DFT results

formula	case	method	remark	shortest Ag–O interatomic distance involving the solute [Å]	shortest Ag–Al interatomic distance involving the solute [Å]	shortest Ag–Rh interatomic distance involving the solute [Å]	volume of the Voronoi polyhedron around the Ag solute [Å3]
Ag at the Rh(111)/α-Al$_2$O$_3$(0001) coincidence interface with Al-terminated α-Al$_2$O$_3$	most energetically favourable site, 1 impurity atom per 0.75 nm², cell matching 3:1, misorientation 30°, strain on Al$_2$O$_3$ -2.2%/-2.2%	r2SCAN	an idealized interface, with no sites tried inside the Al2O3; the host has moments that may be an artifact	2.44	2.55	2.67	14.4